| Formula | Method | Result |
|---|---|---|
| WS2, doped with 10^18.15 cm⁻³ Nb, grown at 575 °C with anion share 0.7 | HSE06 defect energies with mass action | log10 of the holes per cm³ 17.16; log10 of the solubility per cm³ 20.30; supersaturation -0.703 eV |
| BAs, doped with 10^18.78 cm⁻³ Be, grown at 900 °C with anion share 0.2 | VASP (PBEsol) | log10 of the holes per cm³ 18.78; acceptor level 0.0454 eV; supersaturation -0.458 eV |
| Ge:Ga ([Ga] = 10^18 cm⁻³) grown at 800 °C | VASP (PBEsol) | log10 of the holes per cm³ 18.82; supersaturation -1.19 eV |
| GaSe:Cd ([Cd] = 10^15.3 cm⁻³, growth temperature 600 °C, anion share 1) | Our DFT code (r2SCAN) | log10 of the holes per cm³ 15.28; acceptor level 0.124 eV; log10 of the solubility per cm³ 16.76; supersaturation -0.349 eV |
| 4H-SiC, doped with 10^18.1 cm⁻³ Al, grown at 1350 °C with anion share 1 | Our DFT code (r2SCAN) | log10 of the holes per cm³ 17.52; supersaturation -0.962 eV |
| ZnTe:Li ([Li] = 10^15.6 cm⁻³, growth temperature 1000 °C, anion share 0.7) | HSE (33% exact exchange) defect energies in mass action | log10 of the holes per cm³ 17.60; log10 of the compensating charge per cm³ 13.07; log10 of the solubility per cm³ 20.46; supersaturation -1.38 eV |
| InP:Zn ([Zn] = 10^16.72 cm⁻³, growth temperature 850 °C, anion share 0.9) | VASP (PBEsol with hybrid band edges) | log10 of the holes per cm³ 16.68; acceptor level 0.0341 eV; supersaturation -0.680 eV |
| WSe2 grown in a hydrogen ambient (10^−3.5 bar, 1000 °C, anion share 0.3) with Nb at a doping level of 10^19.5 cm⁻³ and given a post-growth anneal at 425 °C | Our DFT code (r2SCAN) | log10 of the holes per cm³ 19.27; supersaturation -0.841 eV |
| MoTe2 incorporating 10% MoSe2 and 10^20.2 niobium atoms per cm³, grown at 675 °C with anion share 0.6 under a hydrogen pressure of 10^−0.5 bar and subsequently heat-treated at 650 °C | VASP (PBEsol with hybrid band edges) | log10 of the holes per cm³ 19.64; acceptor level 0.114 eV; log10 of the solubility per cm³ 21.15; supersaturation -0.280 eV |
| GaSb:Zn ([Zn] = 10^18.93 cm⁻³, growth temperature 700 °C, anion share 0.5) | VASP (PBEsol) | log10 of the holes per cm³ 19.58; acceptor level 0.0105 eV; log10 of the solubility per cm³ 20.69 |
| MoS2, doped with 10^16.65 cm⁻³ Ta, grown at 400 °C with anion share 1 | Our DFT code (r2SCAN) | log10 of the holes per cm³ 16.56; log10 of the solubility per cm³ 19.78; supersaturation -0.836 eV |
| ZnTe incorporating 10% CdTe and 10^18 phosphorus atoms per cm³, grown at 650 °C with anion share 0 under a hydrogen pressure of 10^−1 bar and subsequently heat-treated at 400 °C | VASP (PBEsol) | log10 of the holes per cm³ 17.87; acceptor level 0.0452 eV; log10 of the compensating charge per cm³ 12.37; supersaturation -0.719 eV |